Calculated properties

Q: What does HSE06+D3(BJ)//r²SCAN+rVV10 give for a 2-atom Pt cluster on bare Si(100), with buckled dimers (p(2×2)) (lowest form found, including any reaction with the surface) (remark: the same calculation in r2SCAN+rVV10 missed its lab check; an atom lies within the surface; it reacts with the surface, and a lower structure may well be missing; the program warned about an electronic state)?
A: The energy released per atom when isolated adatoms aggregate into the cluster (positive if exothermic) is 0.46 eV and the binding energy per atom relative to free atoms (positive = bound) is 5.90 eV.

Q: What does optB86b-vdW on r²SCAN geometries give for vacancy-mediated manganese diffusion in HfC [Fm-3m] (on Hf's site, paired with a vacancy of Hf, rich limits set by the pure elements or spontaneous vacancies, ignoring other compounds) (remark: the same calculation in r2SCAN missed its lab check; a lower path may be missing; diffusion in real samples may be far faster)?
A: The Hf-rich activation energy for diffusion via equilibrium vacancies is 12.16 eV and the C-rich activation energy for diffusion via equilibrium vacancies is 10.74 eV.

Q: What does HSE06 ΔSCF on r²SCAN+rVV10 geometries give for an F atom (bonded to Si of the surface; accepting an H bond from F) of reacted F2 (split into F (on Si) and HF (with H from the slab, with no bond to the surface)) on (0001) face of SiC (4H polytype) in which every outermost silicon atom carries one hydrogen atom (coverage 1.02 per nm²) (remark: not checked against measurements; other products may be lower)?
A: The F 1s BE shift (reference: F attached to F in F2 vapor) is -5.44 eV.

Q: What does RPBE//r²SCAN+rVV10 give for the reaction Sn* + NMe3(g) → Sn(NMe3)* at a top Sn atom (originally bonded to 6 F) on SnF4(001) (1.65 nm² cell) (remark: not checked against measurements)?
A: The reaction energy of the ligand's uptake is -0.93 eV.

Task: estimate the r2SCAN result for an interstitial nitrogen atom (N_{i}) in Ta2C [P-3m1] (most stable site, N next to 6 Ta and 2 C) (remark: rough, from a coarse k-mesh).
Answer: V_rel 2.4 Å3

Q: What does G0W0@ωB97X-D3(BJ)//ωB97X-D3(BJ) give for gaseous NiHBr (name: bromohydridonickel) (remark: not checked against measurements)?
A: The BE of occupied level 13 (levels counted from the highest, degeneracies grouped) is 15.5 eV and the BE of occupied level 14 (levels counted from the highest, degeneracies grouped) is 23.4 eV.

Task: estimate the r2SCAN result for a scandium atom occupying a barium lattice site (Sc_{Ba}) in tetragonal perovskite BaTiO3 (remark: the perfect host is probably unstable at 0 K).
Answer: Bader charge on Sc for defect charge state q = +1 2.08 e

Task: estimate the LAK on r²SCAN geometries result for a Ga atom (bonded to 4 O; to 5 O without the defect; 2.41 Å from the defect) at an O vacancy (charge 0; the missing O was bonded to 1 In and 2 Ga; nearest metals Ga at 1.5 Å, In at 1.9 Å, Ga at 2.4 Å, Ga at 3.3 Å and Ga at 3.7 Å) in amorphous oxide with a metal composition of In:Ga:Zn = 2:3:1 (remark: such values missed their lab check; a learned potential made the glass).
Answer: ⁷¹Ga quadrupole coupling constant (C_Q) -18.9 MHz

Q: What does PBEsol on HSE06 geometries give for a cadmium atom occupying an aluminum lattice site (Cd_{Al}) in AlN (charge +1, spin 1, about C1 symmetry, nucleus: Al with 4 N at 1.87 to 1.91 Å, 1.91 Å from the atom with the most spin)?
A: The quadrupole coupling constant C_Q(²⁷Al) is 4.37 MHz and the net spin within the atom's Voronoi cell is 0.000 electrons.

Task: estimate the LAK on r²SCAN geometries result for an O atom (bonded to 1 Ga and 3 Zn at 1.85 to 2.29 Å) in amorphous GaZnO_x (Ga/Zn = 1/1) (defect-free, quenched sample 5) (remark: such values missed their lab check; a learned potential made the glass).
Answer: C_Q(¹⁷O) -3.20 MHz

Q: What does HSE06 ΔSCF on r²SCAN+rVV10 geometries give for a Si atom (in C4H13N2Si; bonded to H and 2 N, and to O of the surface) of the adsorbed product of the step O-H* + SiH(NMe2)3 → O-SiH(NMe2)2* + HNMe2 on hydroxylated wurtzite ZnO(0001), with 5.6 bridging OH per nm² (coverage 0.92 per nm²) (remark: its lab check passed, but had no case like this; the slab has an unscreened polarization field; the slab's own field lowers the top's lines by roughly 0.2 eV against the substrate's; the product may have lower forms)?
A: The Si 2p3/2 BE (vs. E_vac of the adsorbate-free surface, one-point calibration to experiment) is 104.69 eV.

Q: What does PBEsol give for the band of the symmetric Mo-O stretch of O bonded to Mo and Y (one mode per cell) at the reacting site after the step O-H* + MoO2Cl2 → O-MoO2Cl* + HCl on hydroxyl-bearing (111) face of Y2O3 (bixbyite structure) with 3.1 OH per nm² in bridging sites (1.9 nm² cell) (remark: the product may have lower forms)?
A: The average length of the stretching bonds is 1.730 Å.

Q: What does binary-encounter-Bethe (BEB) theory on G0W0 levels//ωB97X-D3(BJ) give for gaseous SbH2Ph (name: dihydrido(phenyl)antimony) (remark: not checked against measurements)?
A: The σ_ion (total, electron impact, 10 eV) is 0.395 Å², the σ_ion (total, electron impact, 12 eV) is 1.65 Å², the σ_ion (total, electron impact, 15 eV) is 4.32 Å², the σ_ion (total, electron impact, 20 eV) is 8.81 Å², the σ_ion (total, electron impact, 30 eV) is 14.9 Å² and the σ_ion (total, electron impact, 50 eV) is 19.2 Å².

Task: estimate the rev-vdW-DF2 result for cyclo[CCHCH2CHCHCHCHCH] adsorbed on Al/Cu-terminated θ-CuAl2(101) (remark: this method missed its lab check).
Answer: reaction energy of formation from gaseous CH4 and gaseous H2 8.93 eV

Task: estimate the r2SCAN result for an O atom (neighbours Zn at 1.95 Å (which has 4 O), In at 2.07 Å (5 O), In at 2.14 Å (6 O), In at 2.25 Å (5 O); 2.55 Å from the defect) at an O vacancy (charge 0; the missing O was bonded to 3 In and 1 Zn; nearest metals Zn at 1.6 Å, In at 2.0 Å, In at 2.0 Å, In at 2.9 Å and In at 3.1 Å) in amorphous InZnO_x (In/Zn = 1/1) (remark: not checked against measurements; a learned potential made the glass; with the core hole its sign may differ).
Answer: ΔE_B(O 1s, initial state) with respect to the pristine-film O average 0.12 eV and initial-state ΔBE(O 1s) vs. the same atom without the defect 0.33 eV

Q: What does rev-vdW-DF2 give for the reaction HfCpCl3* → HfCl3* + (Cp)* on Si-terminated HfSi(210) (axes b < c < a) (remark: DFT didn't follow the whole path)?
A: The r(Hf···C) of the scissile bond in the transition structure is 3.24 Å, the modulus of the imaginary harmonic frequency of the transition structure on a rigid slab is 81 cm⁻¹, the q_Bader(ads) at the TS is -0.87 e and the zero-point energy correction to the forward activation energy is -0.08 eV.

Q: What does rev-vdW-DF2 give for a bilayer of BiTeBr (Br-Bi-Te from the bottom) on BiTeBr (Te-Bi-Br from the bottom) sliding from AbC AbC to AbC BcA stacking (sites lettered from the bottom, anions in capitals) (remark: not checked against measurements; sensitive to the choice of valence shells)?
A: The interlayer binding energy (AbC AbC stacking) is 12.39 meV/Å^2, the sliding energy barrier from AbC AbC stacking is 20.36 meV per unit cell, the sliding barrier per unit area out of AbC AbC stacking is 1.284 meV/Å^2, the sliding energy barrier from AbC BcA stacking is 17.38 meV per unit cell and the peak shear stress τ_max, sliding from the AbC AbC stacking is 262 MPa.

Task: estimate the r²SCAN+rVV10 result for an isolated W adatom at the B-type step (triangular microfacet) on Mg(0001) (remark: this method missed its lab check on barriers; the search for paths was incomplete; the adatom is metastable, as it's lower once it enters or rearranges the surface; a saddle lies slightly off the traced path; functionals disagree on its spin).
Answer: activation energy for adatom hopping on the upper terrace 0.072 eV, diffusion barrier for hopping along the lower step edge 0.153 eV, descent saddle-point energy for the hop mechanism, relative to the upper-edge adsorption site 0.544 eV, ES barrier for descent by hopping, E_saddle(step) − E_saddle(terrace) 0.472 eV, E_ex for descent of the step (from the upper edge) 0.007 eV and excess energy of the exchange-descent transition state over the terrace-diffusion transition state -0.065 eV

Q: What does transition-state theory on HSE06-D3(BJ)//r²SCAN+rVV10 give for the etch step (*N)(*O)2Si(OH) + H2O(g) + H2O(g) → (*N)(*O)Si(OH)2 + *OH + H2O(g) (H2O breaking the Si-O back bond, with a second H2O as the proton's relay) on amorphous Si2N2O with 1.7 × 10¹⁴ NH2/cm², 3.4 × 10¹⁴ OH/cm² and 3.4 × 10¹⁴ NH/cm² (at the Si that starts bonded to O at 1.62, O at 1.63, O at 1.63 and N at 1.71 Å, whose 1.63 Å bond breaks, 1.18 nm² cell) (remark: r2SCAN+rVV10 missed its lab check on barriers; its edge-sharing tetrahedra may be unusually reactive; one patch of a glass that a learned potential made; one site of one small amorphous model; the products lie above the transition state; the surface is metastable, as it has a lower form)?
A: The log₁₀[k(25 °C)/s⁻¹] for reaction from the adsorbed complex is -8.7, the log₁₀[k(250 °C)/s⁻¹] for reaction from the adsorbed complex is -0.3 and the log₁₀[k(600 °C)/s⁻¹] for reaction from the adsorbed complex is 4.2.

Q: What does r²SCAN+rVV10 give for the reaction O-H* + SiH3(NiPr2) → O-SiH3* + HNiPr2 (first ligand exchange) on hydroxylated monoclinic ZrO2(-111), with 2.3 terminal OH, 2.3 bridging OH and 2.3 H2O per nm² (1.33 nm² cell) (remark: not checked against measurements)?
A: The ΔE_rxn from the separated reactants to the separated products, at the most favourable site found is -1.00 eV.

Q: What does r²SCAN+rVV10 give for a gain peak (mostly the rock of CH3 bonded to N; the lower in wavenumber of 2 such) in the infrared difference spectrum (after less before, reacting groups only, field normal to the surface, 20 cm-1 line width) of the step Hf(NMe2)4 → Hf(NMe2)3* + NMe2* on clean (100) face of germanium with p(2×2)-ordered buckled dimers (1.3 nm² cell) (remark: not checked against measurements; the product may have lower forms)?
A: The IR intensity gain per cell, expressed as a single line of equal peak height is 2.3 km/mol.

Q: What does HSE06 give for a gold atom occupying a tin lattice site (Au_{Sn}) in cassiterite (SnO2) (charge 0, spin 1/2, about C2h symmetry, nucleus: O with 2 Sn at 2.01 to 2.02 Å and 1 Au at 2.20 Å, 2.2 Å from the atom with the most spin, mean of 2 alike)?
A: The spin-up minus spin-down p occupation in the atom's PAW sphere is 0.183 electrons.

Q: What does r²SCAN on r²SCAN+rVV10 geometries give for a surface O atom (bonded to 3 Hf; 3.2 Å below the adsorbate-free surface's top heavy atom) beside intact adsorbed AlMe2(OiPr) on F-terminated m-HfO2(-111) (18.3 F nm⁻²) (coverage 0.76 per nm²) (remark: the surface is metastable, as it has a lower form; a bond of the surface opens)?
A: The Bader charge on O in the ground state is -1.26 e and the q_Bader(O) with the core hole (hole charge included) is -0.77 e.

Q: What does PBEsol on r²SCAN geometries give for vacancy-mediated niobium diffusion in MoSi2 [I4/mmm] (on Mo's site, paired with a vacancy of Mo) (remark: not checked against measurements; may not be converged with the cell's size; a structure wasn't relaxed in its final electronic state)?
A: The solute–vacancy binding energy (positive = attractive) is 0.03 eV.